DFT results

Compound & Symmetry & Case & Theory & Remark & Result \\
\hline
tetragonal LaCoPtSi$_2$ (lanthanum cobalt platinum silicide) & #129 & NM calculation & OFR2 & doubtful: it includes the strain energy of another functional's geometry & total energy with respect to the ferromagnetically initialised solution 45.99 meV per Co atom \\
tetragonal V-Au-Cu compound VAu$_6$Cu & #123 & - & WC & - & density of states within about 0.4 eV of the Fermi energy 0.700 states/eV per atom; maximum spin magnetic moment on a single atom 2.699 Bohr magnetons \\